| Compound | Space group | Case | experiment | Theory | Remark | Magnetic moment [Bohr magnetons per atom] |
|---|---|---|---|---|---|---|
| orthorhombic BiCdEuK₂Sb | I2₁2₁2₁ | - | - | DFT-r2SCAN | - | 1.16 |
| tetragonal Al₂SnFe₃ | P4/mmm | - | - | DFT-HSE06 | - | 1.31 |
| cubic PbFeRuZr | F4̄3m | at the lattice parameters of ZrRuFeSn | - | DFT-PBEsol | - | 0.00 |
| tetragonal MnRb₂I₄ | I4/mmm | (001) plane strained biaxially by -1.5% | - | DFT-HSE06 | - | 0.00 |
| Sc2TiInO | P4/mmm | - | - | TM | - | 0.12 |
| trigonal Ni₃Pt₅Ir | P31m | - | - | AM05 | - | 0.33 |
| rhombohedral Pb₃CrSeTe₃ | R3m | - | - | DFT-HSE06 | - | 0.50 |
| tetragonal Ag₂CuCoCa₄N₂ | I4/mmm | at the lattice parameters of Sr₄CoCuAg₂N₂ | - | BEEF-vdW | - | 0.13 |
| tetragonal Al₂CuMo | P4/mmm | - | - | optB88-vdW | - | 0.08 |
| RuCoPbO6 | P312 | - | - | DFT-r2SCAN | - | 0.13 |
| cubic CrSe₂ | Pa3̄ | - | - | DFT-HSE06 | - | 0.69 |
| tetragonal FeLaBaO₄ | I4mm | - | - | DFT-PBEsol | - | 0.49 |
| monoclinic VSi₂I₆ | C2/m | - | - | rVV10 | - | 0.33 |
| TaNiP | P63/mmc | on the lattice of HfNiP | - | SCAN | - | 0.00 |
| tetragonal GaMn₂V | I4/mmm | - | GaMn2V (L21, Fm-3m): saturation moment per atom 0.47 μB (at 4.2 or 5 K) | DFT-r2SCAN | doubtful | 1.11 |
| K2FeGeTe4 | I-42m | - | - | mTASK | - | 0.50 |
| tetragonal MnHg₂MgTe₄ | P4̄m2 | - | - | DFT-PBEsol | not the ground state | 0.62 |
| trigonal VTiSeTe₃ | P3m1 | - | - | DFT (LDA) | - | 0.10 |
| monoclinic TaFeSe₃ | P2₁/m | - | - | HSE12 | not the ground state | 0.59 |
| tetragonal Al₃CuFe₂ | P4/mmm | - | - | DFT-r2SCAN | doubtful: the run may have ended in a false, metastable or unconverged electronic or spin state | 0.00 |
| trigonal In₂Cu₂Co | P3m1 | at p = 16 GPa | - | DFT-HSE06 | - | 0.32 |
| monoclinic CuMgF₄ | P2₁/c | - | - | PBE0 | - | 0.17 |
| rhombohedral MoLi₂NaF₆ | R3̄ | uniaxially strained by +1.5% along [0001] | - | DFT-PBEsol | - | 0.30 |
| trigonal Mn₂EuSb₂ | P3m1 | - | - | DFT-HSE06 | - | 1.40 |